{"compound": "cubic AlN", "space_group": "F-43m, #216", "system": "under (111)[11-2] shear, all other stress components relaxed", "method": "DFT-r2SCAN", "distance between the Al-N neighbours that the load stretches most (at 38.5% shear strain) [Å]": 1.925, "distance between the Al-N neighbours that the load stretches most (at 42% shear strain) [Å]": 1.923}
{"compound": "θ-Al2O3", "space_group": "C2/m", "system": "Mg on Al's site next to Si on Al's site, charge -1, spin 1/2, on the Al site with 4 O at a mean 1.77 Å and the Al site with 6 O at a mean 1.93 Å, about C1 symmetry, nucleus: Mg with 6 O at 2.00 to 2.13 Å, part of the defect, 3.36 Å from the atom with the most spin", "method": "DD-PBE0 on HSE06 geometries", "remark": "this charge is never the stable one; the isotropic part lacks core polarization", "isotropic ²⁵Mg hyperfine coupling a [MHz]": -0.05, "axial ²⁵Mg hyperfine coupling b (A∥ = a + 2b) [MHz]": -0.05}
{"compound": "Bi3SbTe6", "space_group": "R-3m", "system": "interstitial B, an ordered alloy", "method": "r2SCAN+rVV10", "distance from the B atom to its nearest neighbour, Te (charge +3) [Å]": 2.28, "distance from the B atom to its nearest neighbour, Te (charge +1) [Å]": 2.31}
{"compound": "amorphous InGaO_x (In/Ga = 1/2)", "system": "In atom (bonded to 4 O at 2.05 to 2.15 Å), pristine structure from quench run 8", "method": "HSE06 on r2SCAN geometries", "remark": "such values missed their lab check, which had only other elements; a learned potential made the glass", "quadrupole coupling C_Q of ¹¹⁵In [MHz]": 290}
{"compound": "hydroxylated monoclinic HfO2(-111), with 2.3 terminal OH, 2.3 bridging OH and 2.3 H2O per nm²", "system": "surface O atom (bonded to 3 Hf, and to Ta of the adsorbate; 1.2 Å below the adsorbate-free surface's top heavy atom) beside the adsorbed product of the step O-H* + Ta(NMe2)5 → O-Ta(NMe2)4* + HNMe2, coverage 0.76 per nm²", "method": "r2SCAN on r2SCAN+rVV10 geometries", "remark": "the product may have lower forms", "Bader charge of O (ground state) [e]": -1.37, "Bader charge of O (with the core hole, counting its charge) [e]": -0.84}
{"compound": "low-density a-InGaZnO4 model with ρ = 5.53 g·cm⁻³", "system": "O atom (bonded to 2 In and 1 Ga; 3.88 Å from the defect) at two interstitial H from a split H2 (charge 0; as one H on metal and a hydroxyl; the metals nearest to either H are Zn at 1.7 Å, Zn at 1.7 Å, Zn at 2.3 Å, Ga at 2.4 Å and Ga at 2.6 Å)", "method": "DFT-r2SCAN", "remark": "such values missed their lab check; a learned potential made the glass", "quadrupole coupling C_Q of ¹⁷O [MHz]": 5.82, "field-gradient asymmetry η": 0.19}
{"compound": "interstitial H in amorphous In-Mg-O with an In/Mg atomic ratio of 5/1", "system": "site-averaged value", "method": "DFT-HSE06", "remark": "a learned potential made the glass; probably too shallow; leaves out levels buried in the valence band, so may be too shallow", "filled Kohn-Sham level of H relative to the conduction band minimum (charge -1) [eV]": -1.63}
{"compound": "(110)-oriented germanium in which every top surface atom carries one H atom", "system": "etch step (*Ge)(*GeH)2Ge(NH2) + HCl(g) → (*Ge)(*GeH)GeCl(NH2) + *GeH2 (HCl breaking the Ge-Ge chain bond), simulation box with 1.36 nm² in-plane area", "method": "transition-state theory on HSE06-D3(BJ)//r2SCAN+rVV10 with a ωB97M-V cluster correction", "remark": "r2SCAN+rVV10 missed its lab check on barriers; a higher saddle may lie on the way; a proton is already shared or passed in the adsorbed state", "log10 of the rate constant of crossing the barrier in s⁻¹ (from the adsorbed state, 25 °C)": -20.2, "log10 of the rate constant of crossing the barrier in s⁻¹ (from the adsorbed state, 250 °C)": -5.9, "log10 of the rate constant of crossing the barrier in s⁻¹ (from the adsorbed state, 600 °C)": 1.9}
{"compound": "MgZnSe2", "space_group": "P-4m2", "system": "interstitial Mo, an ordered alloy", "method": "r2SCAN+rVV10 with HSE06 band edges", "remark": "a lower state may be missing; less sure for a partly filled d or f shell; an unsure finite-size correction; the host's gap may be too narrow", "transition level above valence band (+3/+2) [eV]": 0.84, "transition level below conduction band (+3/+2) [eV]": 2.11}
{"compound": "clean (0001) surface of ruthenium", "system": "band of the symmetric Ga-C stretch of CH3 bonded to Ga (one mode per cell) at the reacting site after the step GaMe3 → GaMe2* + Me*, computational cell 1.0 nm² in area", "method": "r2SCAN+rVV10", "remark": "the product may have lower forms", "mean length of the stretching bonds [Å]": 1.993, "Cartesian force constant between the bond's two atoms (along the bond) [eV/Å²]": 9.0}
{"compound": "amorphous SiO2 (4.1 OH/nm²)", "system": "etch step (*O)2SiF(OH) + HF(g) + NH3(g) → (*O)2SiF2 + H2O(g) + NH3(g) (HF replacing OH, with NH3 as the proton's relay), starting geometry around one Si atom: Si-F bond of 1.59 Å, Si-O bonds of 1.59, 1.61 and 1.63 Å, in a cell of 1.45 nm²", "method": "ωB97M-V//r2SCAN+rVV10", "remark": "r2SCAN+rVV10 missed its lab check on barriers; a higher saddle may lie on the way; a lower path may exist; one patch of a glass that a learned potential made; one site of one small amorphous model; the products lie above the transition state; the reference surface relaxed to a lower form; the saddle covers only a later part of the step; the surface is metastable, as it has a lower form", "activation barrier (from the adsorbed state) [eV]": 0.54, "transition-state energy (relative to the separated reactants) [eV]": -0.95, "overall barrier (largest rise from any state to a later one, desorption included) [eV]": 1.22}
{"compound": "gaseous TeHBr", "system": "name: bromohydridotellurium", "method": "binary-encounter-Bethe (BEB) theory on G0W0 levels//ωB97X-D3(BJ)", "remark": "not checked against measurements", "total electron-impact ionization cross section at 10 eV [Å²]": 0.408, "total electron-impact ionization cross section at 12 eV [Å²]": 1.22, "total electron-impact ionization cross section at 15 eV [Å²]": 3.18, "total electron-impact ionization cross section at 20 eV [Å²]": 5.81, "total electron-impact ionization cross section at 30 eV [Å²]": 8.81, "total electron-impact ionization cross section at 50 eV [Å²]": 10.4}
{"compound": "amorphous In-Ga-Zn-O (In:Ga:Zn = 1:3:2)", "system": "In atom (bonded to 5 O at 2.06 to 2.29 Å), pristine structure from quench run 6", "method": "DFT-r2SCAN", "remark": "such values missed their lab check, which had only other elements; a learned potential made the glass; the sign means little, as η is near 1", "quadrupole coupling C_Q of ¹¹⁵In [MHz]": 194, "field-gradient asymmetry η": 0.96}
{"compound": "missing oxygen atom in amorphous In-Mg-Zn oxide with In, Mg and Zn in the atomic ratio 3:1:2", "system": "site mean, EF set to the CBM, μ = ½E(O2)", "method": "DFT-HSE06", "remark": "a learned potential made the glass; not checked against measurements", "formation energy (charge +2) [eV]": 2.42}
{"compound": "polar orthorhombic (Pca21) HfO2 with C on 3.12% of the anion sites and compensating vacancies on 3.12% of the O sites", "system": "stress-free, Hf32C2O60 cell, single domain, axis 1 the long one and 3 along the polarization as counted from fluorite", "method": "DFT-r2SCAN", "remark": "not checked against measurements", "elastic constant C44 [GPa]": 88, "elastic constant C55 [GPa]": 85, "elastic constant C66 [GPa]": 123}
{"compound": "F diffusion along the Σ3 (110) twist grain boundary in bcc Mo", "method": "RPBE", "remark": "the same calculation in r2SCAN missed its lab check", "energy of the substitutional F above the most stable state of F there [eV]": 0.00, "energy of the interstitial F above the most stable state of F there [eV]": 0.17}